* Nb-doped HfS2 (P3̅m1), 11.1% Nb_Hf, 1.7×10²¹ cm⁻³, periodically doped bulk layered solid, neutral dopants, cell held at the pristine r2SCAN+rVV10 size and shape, no spin-orbit interaction: r2SCAN on r2SCAN+rVV10 geometries (remark: not checked against measurements; its carriers are neither clearly free nor bound) computed mean energy of the second-lowest majority-spin Nb d level in the gap (above the valence band edge) 1.29 eV, computed bottom of the second-lowest majority-spin Nb d level in the gap (above the valence band edge) 1.03 eV, computed top of the second-lowest majority-spin Nb d level in the gap (above the valence band edge) 1.37 eV, filling of the second-lowest majority-spin Nb d level in the gap 0.0 %, share on Nb of the second-lowest majority-spin Nb d level in the gap 59 %